DFT results

1. Pd$_6$PtV in #123: HSE06 hybrid DFT (remark: doubtful) atomic volume 14.9 Å^3/atom
2. VTaHfSi$_6$ in #3, Ga$_{Si}$ center (next to 1 Hf, 5 Si, 1 Ta and 3 V), on 1 of 24 sublattice sites: DFT (PBEsol) DOS within ~0.4 eV of E$_F$ 0.296 states/eV per atom
3. ZrCu$_2$S$_3$ in #12, (001) face, 19.2-Å-thick slab: r2SCAN meta-GGA IP 4.80 eV
4. In2S in R-3m, neutral In interstitial, 24-atom cell, In-rich: HSE06 hybrid DFT (remark: doubtful: it includes the strain energy of another functional's geometry) E$_{form}$ 1.07 eV